Calculated properties

Ni2Pd (space group #71); MACE-MPA-0 (machine-learned potential); K_0: 182 GPa